DFT results

[PBE0] ferroelectric orthorhombic HfO₂, Zr_{Hf}–Sc_{Hf} center: binding energy of the complex (Sc_{Hf}⁰ + Zr_{Hf}⁰ -> (Sc_{Hf}–Zr_{Hf})⁰, energy cost of separating the pair) = 0.01 eV, binding energy of the complex (Sc_{Hf}⁻ + Zr_{Hf}⁰ -> (Sc_{Hf}–Zr_{Hf})⁻, energy cost of separating the pair) = 0.02 eV